Calculated properties

alpha-Ga2O3 [R-3c], Al on Ga's site, neutral, averaged over directions | r2SCAN + T-matrix and Boltzmann transport (remark: this method missed its lab check) | threshold defect concentration (10% decrease in lattice thermal conductivity κ_lat, 300 K) 4.5e+20 cm^-3
zinc-blende SiC, Zn_{Si} defect, neutral, 2 unpaired electrons | r2SCAN + T-matrix and Boltzmann transport (remark: this method missed its lab check; leaves out scattering by the defect's spin or reorientation; may not be converged in the phonon mesh; rough, as its spin state depends on the k-points) | threshold defect concentration (10% decrease in lattice thermal conductivity κ_lat, 300 K) 1.7e+18 cm^-3 | threshold defect concentration (50% decrease in lattice thermal conductivity κ_lat, 300 K) 4.6e+19 cm^-3
cubic BN [F-43m], F_{i} defect, charge -1, no free-carrier scattering | PBEsol (partly with r2SCAN force constants) + T-matrix and Boltzmann transport (remark: the same calculation in r2SCAN missed its lab check on dopants that give free carriers; the defect's scattering is probably a little low) | threshold defect concentration (10% decrease in lattice thermal conductivity κ_lat, 300 K) 4.4e+18 cm^-3 | threshold defect concentration (50% decrease in lattice thermal conductivity κ_lat, 300 K) 6.3e+19 cm^-3
diamond (C), Fe_{i} defect, charge +1, 1 unpaired electron, no free-carrier scattering | PBEsol (partly with r2SCAN force constants) + T-matrix and Boltzmann transport (remark: the same calculation in r2SCAN missed its lab check on dopants that give free carriers; leaves out scattering by the defect's spin or reorientation; from a small supercell, whose images affect the defect strongly) | threshold defect concentration (10% decrease in lattice thermal conductivity κ_lat, 300 K) 9.1e+17 cm^-3 | threshold defect concentration (50% decrease in lattice thermal conductivity κ_lat, 300 K) 1.2e+19 cm^-3
AlN, Li_{Al} defect, neutral, 2 unpaired electrons, averaged over directions | PBEsol (partly with r2SCAN force constants) + T-matrix and Boltzmann transport (remark: the same calculation in r2SCAN missed its lab check; leaves out scattering by the defect's spin or reorientation; the change in the bonds probably reaches beyond the atoms calculated; rough, as its electronic state depends on the k-points; sensitive to a small gap between the defect's levels) | threshold defect concentration (10% decrease in lattice thermal conductivity κ_lat, 300 K) 5e+18 cm^-3 | threshold defect concentration (50% decrease in lattice thermal conductivity κ_lat, 300 K) 6.3e+19 cm^-3
GaN, Bi_{Ga} defect, neutral, averaged over directions | HSE06 (partly with r2SCAN force constants) + T-matrix and Boltzmann transport (remark: the same calculation in r2SCAN missed its lab check) | threshold defect concentration (10% decrease in lattice thermal conductivity κ_lat, 300 K) 1.3e+18 cm^-3 | threshold defect concentration (50% decrease in lattice thermal conductivity κ_lat, 300 K) 3.6e+19 cm^-3
zinc-blende InAs [F-43m], interstitial Cu, charge +1, no free-carrier scattering | PBEsol (partly with r2SCAN force constants) + T-matrix and Boltzmann transport (remark: the same calculation in r2SCAN missed its lab check on dopants that give free carriers; the defect's scattering is probably a little low; the host's gap nearly or wholly closes in this functional) | threshold defect concentration (10% decrease in lattice thermal conductivity κ_lat, 300 K) 1.2e+19 cm^-3 | threshold defect concentration (50% decrease in lattice thermal conductivity κ_lat, 300 K) 2.5e+20 cm^-3
rhombohedral GaInZnO4 [R3m], Sn_{Ga} defect, ordered model, charge +1, no free-carrier scattering, averaged over directions | PBEsol (partly with r2SCAN force constants) + T-matrix and Boltzmann transport (remark: the same calculation in r2SCAN missed its lab check on dopants that give free carriers; the defect's scattering is probably a little low; the real, disordered material conducts heat much less well) | threshold defect concentration (10% decrease in lattice thermal conductivity κ_lat, 300 K) 1.7e+20 cm^-3
Ge, F_{i} defect, charge -1, no free-carrier scattering | r2SCAN + T-matrix and Boltzmann transport (remark: this method missed its lab check on dopants that give free carriers) | threshold defect concentration (10% decrease in lattice thermal conductivity κ_lat, 300 K) 3.8e+19 cm^-3
zinc-blende AlAs [F-43m], Mg on Al's site, charge -1, no free-carrier scattering | HSE06 (partly with r2SCAN force constants) + T-matrix and Boltzmann transport (remark: the same calculation in r2SCAN missed its lab check on dopants that give free carriers; the defect's scattering is probably a little low) | threshold defect concentration (10% decrease in lattice thermal conductivity κ_lat, 300 K) 8.6e+18 cm^-3 | threshold defect concentration (50% decrease in lattice thermal conductivity κ_lat, 300 K) 1.3e+20 cm^-3
GaP, S_{P} defect, charge +1, no free-carrier scattering | r2SCAN + T-matrix and Boltzmann transport (remark: this method missed its lab check on dopants that give free carriers; the defect's scattering is probably a little low) | threshold defect concentration (10% decrease in lattice thermal conductivity κ_lat, 300 K) 3.5e+19 cm^-3 | threshold defect concentration (50% decrease in lattice thermal conductivity κ_lat, 300 K) 5.4e+20 cm^-3
MgO, P_{Mg} defect, charge +3, no free-carrier scattering | r2SCAN + T-matrix and Boltzmann transport (remark: this method missed its lab check on dopants that give free carriers; the defect's scattering is probably a little low) | threshold defect concentration (10% decrease in lattice thermal conductivity κ_lat, 300 K) 3.4e+19 cm^-3 | threshold defect concentration (50% decrease in lattice thermal conductivity κ_lat, 300 K) 6.7e+20 cm^-3
InP, F_{P} defect, neutral, F relaxed off the site, like an interstitial beside a vacancy | HSE06 (partly with r2SCAN force constants) + T-matrix and Boltzmann transport (remark: the same calculation in r2SCAN missed its lab check; rough, as an atom is too loosely held to be harmonic) | threshold defect concentration (10% decrease in lattice thermal conductivity κ_lat, 300 K) 6.3e+17 cm^-3 | threshold defect concentration (50% decrease in lattice thermal conductivity κ_lat, 300 K) 1.2e+19 cm^-3
c-In2O3, F_{O} defect, charge +1, no free-carrier scattering | PBEsol (partly with r2SCAN force constants) + T-matrix and Boltzmann transport (remark: the same calculation in r2SCAN missed its lab check on dopants that give free carriers; the defect's scattering is probably a little low; the change in the bonds probably reaches beyond the atoms calculated) | threshold defect concentration (10% decrease in lattice thermal conductivity κ_lat, 300 K) 4.4e+20 cm^-3
GaSb, In_{Ga} defect, neutral | HSE06 (partly with r2SCAN force constants) + T-matrix and Boltzmann transport (remark: the same calculation in r2SCAN missed its lab check) | threshold defect concentration (10% decrease in lattice thermal conductivity κ_lat, 300 K) 2.1e+19 cm^-3 | threshold defect concentration (50% decrease in lattice thermal conductivity κ_lat, 300 K) 4.5e+20 cm^-3
cubic BAs [F-43m], Cl_{As} defect, neutral, 2 unpaired electrons | r2SCAN + T-matrix and Boltzmann transport (remark: this method missed its lab check; leaves out scattering by the defect's spin or reorientation) | threshold defect concentration (10% decrease in lattice thermal conductivity κ_lat, 300 K) 4.9e+17 cm^-3 | threshold defect concentration (50% decrease in lattice thermal conductivity κ_lat, 300 K) 5e+18 cm^-3